| formula | symmetry | case | method | remark | result |
|---|---|---|---|---|---|
| bare Ru(0001) | - | reaction [C2H3O2]* + HfCp(OMe)3 → OMe* + [C2H3O2]Hf(C5H5)(OMe)2* (HfCp(OMe)3 = (cyclopentadienyl)trimethoxohafnium) at a full inhibitor layer of acetic acid (bound by AcOH → C2H3O2* + ½ H2; 7.6 per nm²), 1.57 nm² cell, gas at 10 Pa | transition-state theory on r2SCAN+rVV10 | not checked against measurements; from a constrained structure, not a true saddle; its electronic state is in doubt; with estimated vibrations | log10 of the attempt frequency for reaction from the adsorbed state in s⁻¹ at 250 °C 9.1; log10 of the forward rate constant from the adsorbed state (s⁻¹) at 250 °C -39.7 |
| Ag + Cd system (two neutral atoms in free space) | - | lowest electronic state found, spin-unrestricted | scalar-relativistic r2SCAN | - | total spin squared ⟨S²⟩ at an interatomic distance of 0.35 Å 8.78; total spin squared ⟨S²⟩ at an interatomic distance of 0.4 Å 3.76; total spin squared ⟨S²⟩ at an interatomic distance of 0.45 Å 3.76; total spin squared ⟨S²⟩ at an interatomic distance of 0.5 Å 15.76; total spin squared ⟨S²⟩ at an interatomic distance of 0.6 Å 0.76; total spin squared ⟨S²⟩ at an interatomic distance of 0.7 Å 0.76 |
| gaseous RhF2Cl⁺ | - | cation of: chlorodifluororhodium | ωB97M-V//ωB97X-D3(BJ) | - | multiplicity of the electronic ground state 4 |
| bare TiN(100) | - | reaction [C4H9S]* + Ru(EtCp)2 → EtCp* + [C4H9S]Ru(EtCp) (Ru(EtCp)2 = bis(ethylcyclopentadienyl)ruthenium) at a full inhibitor layer of butanethiol (bound by BuSH → C4H9S* + ½ H2; 5.6 per nm²), 1.78 nm² cell, gas at 10 Pa | transition-state theory on rev-vdW-DF2//r2SCAN+rVV10 | not checked against measurements; from a constrained structure, not a true saddle; its electronic state is in doubt; the reference layer relaxed to a lower form; with estimated vibrations | log10 of the forward rate constant from the adsorbed state (s⁻¹) at 250 °C -62.3 |
| RhAl (CsCl prototype), Σ5 (310)[001] symmetric tilt grain boundary, interstitial F | - | one solute atom per 0.84 nm² | PBEsol | not checked against measurements | E$_{seg}$ at the most stable site, relative to a bulk RhAl interstitial site (negative = bound) -3.16 eV |
| aqueous cleavage of the Si-O bond of Si(OH)2-O in the ring Si(OH)2O(Si(OH)2O) (a cluster model of strained SiO2) by water | - | 3 further explicit waters, in pure water, associative path | r2SCAN-D4/SMD//B3LYP-D4 | this method missed its lab check; in ωB97M-V/SMD it lies below a neighboring minimum, so is no barrier from that side | G(TS2) − G(separated reactants) for H transfer at 25 °C -3.2 kJ/mol; Gibbs free energy of TS3 (Si-O bond cleavage and H transfer) relative to the separated reactants at 25 °C -0.4 kJ/mol |
| bare Co(0001) surface | - | F atom (in F5Mo; bonded to Mo) of reacted MoF6 (split into F5Mo (on Co) and F (on Co)), coverage 1.19 per nm² | r2SCAN ΔSCF on r2SCAN+rVV10 geometries | not checked against measurements; other products may be lower | F 1s binding energy shift relative to F bonded to Mo in gas-phase MoF$_6$ (work function of the adsorbate-free surface added) -4.72 eV; F 1s XPS shift due to initial-state effects, relative to Mo-bound F in MoF$_6$ vapor, after adding the work function of the surface without adsorbate -1.89 eV; screening term in ΔE$_B$(F 1s) relative to Mo-bound F in MoF$_6$(g), with the adsorbate-free work function φ added to the Fermi-referenced E$_B$ -2.83 eV |
| B-Ta$_2$O$_5$ | C2/c, #15 | point defect Ge$_{\mathrm{Ta}}$ | r2SCAN with HSE06 band edges | a charge may not be stable; the host's gap is unsure; the carriers probably lie mostly on the host's atoms; this method missed its lab check | trap level E$_t$ − E$_v$ (0/1-) 1.04 eV; trap depth E$_c$ − E$_t$ (0/1-) 3.70 eV; trap level E$_t$ − E$_v$ (1-/3-) 4.41 eV; trap depth E$_c$ − E$_t$ (1-/3-) 0.33 eV |
| α-MoSi2 | I4/mmm | Ni on Mo's site | PBEsol | not checked against measurements | lowest eigenvalue of the elastic dipole tensor (positive for lattice expansion) -4.6 eV; middle principal value of the elastic dipole tensor P$_{ij}$ (positive = expands the crystal) -2.4 eV; highest principal component of the elastic dipole tensor, P$_{max}$ (positive for expansion of the host) -2.4 eV |
| Ruddlesden-Popper Sr3Ti2O7 with 2 Sn for Ti in 2 formula units | - | lowest arrangement found, stress-free, space group P21/m | r2SCAN+rVV10 | not checked against measurements | maximum O displacement from the ideal position 0.22 angstrom |
| LaOsSi$_3$ | I4mm, #107 | r2SCAN structure | LAK + Boltzmann transport with a constant mean free path | the same calculation in r2SCAN missed its lab check | 295 K Hall concentration (unsigned, from the mean Hall coefficient) 4.15 ×10²² cm⁻³; carrier Hall mobility normalised to a mean free path of 1 nm at 295 K 0.856 cm² V⁻¹ s⁻¹ |
| Ga-Zn-O in the amorphous phase (Ga:Zn at. ratio 1:1) | - | H on metal at interstitial H (charge -1) | LAK on r2SCAN geometries | such values missed their lab check, which had only other elements; a learned potential made the glass; some sites include a lasting rearrangement of the glass; most sites probably have a lower form | absolute ²H quadrupole coupling constant C_Q, averaged over 8 sites 0.059 MHz; smallest ²H NMR quadrupolar coupling magnitude C_Q in a set of 8 sites 0.035 MHz; ²H C_Q magnitude (max. of 8 sites) 0.083 MHz; standard deviation (1σ) of the magnitude of the ²H quadrupolar coupling constant C_Q over 8 sites 0.017 MHz |